Calculated properties

Br₆Li₂PdTl in P-1, triclinic / r2SCAN+rVV10 / calculated energy band gap 0.4 eV
Y2Ni4Zn5 in Fmmm / r2SCAN meta-GGA / DOS at the Fermi level 0.51 per eV per atom